Simulation summary

formula & symmetry & system & method & remark & result \\
\hline
Ca4Ga6O12(O2) & R3m & (11-23) surface & r2SCAN & may be polar & surface energy per unit area 1.20 J m⁻² \\
tetragonal Al$_{4}$Co$_{5}$Si & P4/mmm & (001) surface plane & r2SCAN & - & surface energy per unit area 2.56 J m⁻² \\
hexagonal Al3C3Dy & P63/mmc & - & r2SCAN & - & volume 12.5 Å³ per atom \\
chalcopyrite zinc silicon phosphide & - & - & r²SCAN+rVV10 & - & net magnetization 0.00 μ_B/atom \\
cubic CuRh$_{2}$Te & Fm-3m & - & r²SCAN+rVV10 & - & mass density 11.08 g cm⁻³; decomposition energy (negative if stable) 148 meV atom⁻¹; crystal binding energy relative to isolated atoms 4.63 eV atom⁻¹; density of states at the Fermi energy 0.84 per eV per atom \\
hexagonal Ag$_{3}$NaGe$_{2}$O$_{6}$ & P6$_{3}$/mcm & - & HSE06 & - & theoretical minimum direct band gap 1.76 eV; theoretical electronic band gap E$_{g}$ with SOC included 1.75 eV \\
orthorhombic Nb$_{2}$Ti$_{2}$N$_{5}$ & Cmcm & - & PBEsol & - & mass density 6.18 g cm⁻³; density of states at the Fermi energy 0.22 per eV per atom \\
orthorhombic Cu$_{2}$Ni$_{9}$V$_{3}$ & Cmmm & (171) surface plane & r2SCAN & - & surface energy per unit area 2.34 J m⁻² \\